First-principles data

Formula & System & Functional & Calculated band gap [eV] \\
\hline
InGaTe2 & sheet & r2SCAN+D4 & 1.77 \\